Simulation summary

| Formula | Symmetry | System | Method | Result |
|---|---|---|---|---|
| RbAuS | Cmcm | (1 0 0) surface, t_film = 9.9 Å | PBEsol+D3(BJ) | EA 2.28 eV |
| lithium iron nitride (Li3FeN2) | C2/c | neutral Li antisite on the Fe site (Li_Fe), calculated in a cell of 24 atoms | DFT-PBEsol | mean outward displacement of first-shell atoms from the defect site 0.089 Å; largest host-atom relaxation distance 0.117 Å |
| SnGe2SiO8 | C2 | - | DFT-PBEsol | a-axis lattice constant 7.041 Å; b lattice parameter 7.015 Å; c 7.415 Å |
| B20 CoSi | P213 | neutral Si vacancy, 32-atom cell, Co-rich | DFT-PBE | ΔEf 1.33 eV |